Simulation summary

At the SevenNet-l3i5 (machine-learned potential) level, Mg2AgO6Br [R3] shows a cell volume per atom of 11.3 Å3/atom.
At the PET-MAD-S 1.6+D3(BJ) (machine-learned potential) level, C6H18Si2Se [#15] shows a cell volume per atom of 10.1 Å3/atom.
At the r2SCAN level, Na2ScRuO6 [#123] (P4/mmm configuration, 67% heteroatomic pairs) shows a cell volume per atom of 12.2 Å3/atom.
According to r2SCAN, V6NiGa [#200] has a cell volume per atom of 13.0 Å3/atom.
At the r2SCAN level, YAl2 [#227] shows a cell volume per atom of 20.2 Å3/atom.
At the r2SCAN level, ScInGaAlS6 [#146] shows a cell volume per atom of 19.8 Å3/atom.
According to r2SCAN, Co7Ni2Cu [P3m1] has a cell volume per atom of 10.7 Å3/atom.
At the Stillinger-Weber (force field) level, ordered Hg0.8Zn0.2Se0.2Te0.8 [#119] (biaxially strained by -2% in the (001) plane) shows a cell volume per atom of 30.9 Å3/atom.
According to rVV10, C8H6N2O2Te4 [#2] (biaxially strained by +1% in the (010) plane) has a cell volume per atom of 14.8 Å3/atom.
At the PBEsol level, La2Pt3Hg3 [#38] shows a cell volume per atom of 22.1 Å3/atom.
According to Stillinger-Weber (force field), ordered ZnS0.625Se0.25Te0.125 [#156] (biaxially strained by -1.5% in the (0001) plane) has a cell volume per atom of 21.5 Å3/atom.
At the r2SCAN+D3(BJ) level, P2Te3 [#12] shows a cell volume per atom of 25.9 Å3/atom.
At the PBEsol level, IrAg2CuAl4 [#156] shows a cell volume per atom of 15.6 Å3/atom.
According to HSE06, YPt2Ge2 [P4/nmm] (at 9 GPa) has a cell volume per atom of 17.2 Å3/atom.
According to Stillinger-Weber (force field), HgCd3S4 [R3m] has a cell volume per atom of 24.9 Å3/atom.
At the r2SCAN level, CdH2 [Pbcn] shows a cell volume per atom of 11.6 Å3/atom.